First-principles data

Pb<sub>2</sub>HgLi (Pmma) / r²SCAN / net magnetic moment μ: 0.00 μB per atom
half-Heusler IrTiAs, (1 1 0)-oriented surface / r²SCAN / E<sub>surf</sub>: 1.90 J/m^2
ScMnMg<sub>3</sub>N<sub>4</sub> (I-4m2) / r²SCAN / V/N: 14.3 Å3/atom
HfTi2O5 (C2/m) / r²SCAN+U / largest site-resolved magnetic moment: 0.65 μ_B / magnetization: 0.00 T